Simulation summary

[DFT (PBEsol)] Ag at the Σ19 (331)[1-10] symmetric tilt grain boundary in fcc Cu, 0.9 solute atoms per nm² (remark: the same calculation in r2SCAN missed its lab check): ΔE_seg of the lowest-energy segregation site vs. the most stable bulk Cu site (negative = favourable) = -0.31 eV
[r2SCAN meta-GGA] Mn diffusion along the Cu(111)/N-terminated TiN(111) coincidence interface, 4:3 supercell match, relative rotation 30°, with the strain (-2.4% and -2.4%) applied to TiN (remark: this method missed its lab check; an idealized interface): segregation energy from the Cu lattice interior, most stable bulk site as reference (negative = stable segregation) = -0.72 eV